Computed values

compound & system & functional & remark & result \\
\hline
F on O's site in amorphous In-Ga-Zn oxide (In:Ga:Zn = 3:1:1) & charge +1, as a fluoride ion, with F bonded to In at 2.09 Å, In at 2.18 Å & DFT-r2SCAN & a learned potential made the glass; it settled at another place or with other bonds & highest harmonic vibrational frequency of the defect atoms (host fixed) 438 cm^-1; Bader charge q_Bader of that F -0.79 e \\
interstitial chlorine in amorphous indium gallium zinc oxide (In:Ga:Zn = 4:1:1) & charge -1, as a chloride ion, with Cl bonded to In at 2.60 Å, In at 2.77 Å, In at 2.85 Å, In at 2.87 Å & DFT-r2SCAN & a learned potential made the glass & highest harmonic vibrational frequency of the defect atoms (host fixed) 258 cm^-1; Bader charge q_Bader of that Cl -0.71 e \\
substitutional Cl at the O site in a-InGaZnO with In:Ga:Zn = 4:2:3 & charge -1, as a chloride ion, with two electrons trapped near it, with Cl bonded to In at 2.66 Å, In at 2.75 Å, In at 2.78 Å, In at 2.81 Å, In at 2.97 Å & DFT-r2SCAN & a learned potential made the glass; in a larger cell the conduction band may take its electrons & highest harmonic vibrational frequency of the defect atoms (host fixed) 250 cm^-1; Bader charge q_Bader of that Cl -0.72 e \\
Cl-doped amorphous In-Ga-O (one Cl_O, In:Ga = 1:2) & charge +1, as a chloride ion, with Cl bonded to Ga at 2.25 Å, Ga at 2.39 Å & DFT-r2SCAN & a learned potential made the glass & highest harmonic vibrational frequency of the defect atoms (host fixed) 362 cm^-1; Bader charge q_Bader of that Cl -0.66 e \\
one extra H2O molecule (intact or dissociated into two OH groups) in low-density a-InGaZnO4 (5.53 g/cm³) & charge 0, as two hydroxyls, with O bonded to Zn at 1.96 Å, Zn at 2.00 Å, Zn at 2.02 Å, and O bonded to Zn at 2.00 Å, In at 2.11 Å & DFT-r2SCAN & a learned potential made the glass & highest harmonic vibrational frequency of the defect atoms (host fixed) 3759 cm^-1; Bader charge averaged over those O atoms -1.26 e \\
substitutional Cl at the O site in a-InGaZnO with In:Ga:Zn = 5:1:6 & charge +1, as a chloride ion, with Cl bonded to Ga at 2.27 Å, In at 2.46 Å & DFT-r2SCAN & a learned potential made the glass; a lower form exists & highest harmonic vibrational frequency of the defect atoms (host fixed) 287 cm^-1 \\